Computed values

According to r2SCAN meta-GGA, Zr2CuBi3 (space group P-4m2) has a formation energy of -0.2 eV per atom.

At the HSE06 hybrid DFT level, IrAt3 (space group C2/m) shows a calculated band gap of 1.7 eV.

At the r2SCAN meta-GGA level, Ga2Zn7Cu2 (space group C2/m, monoclinic) shows a wavelength (dip in reflectance) of 670 nm and a reflectance (dip in reflectance) of 76 %.

At the r2SCAN meta-GGA level, Zn4RuLa (space group Cmmm, orthorhombic) shows a field gradient Vzz (La) of -12.5 ×10²¹ V/m², a field gradient's asymmetry (La) of 0.26, a quadrupole coupling size (La) of 62.3 MHz, a highest NQR line (La) of 13.3 MHz, a field gradient Vzz (Ru) of 18.3 ×10²¹ V/m² and a field gradient's asymmetry (Ru) of 0.47.